Computed values

formula	space group	system	functional	lattice thermal conductivity within one 100 nm grain (a) [W/(m K)]	lattice thermal conductivity within one 100 nm grain (b) [W/(m K)]	lattice thermal conductivity within one 100 nm grain (c) [W/(m K)]
gamma-P$_3$N$_5$	-	at 600 K	r2SCAN	51	9.8	8.0
Cr3 O4	I4$_1$/amd, no. 141	at 300 K	r2SCAN+U	9.3	9.3	5.8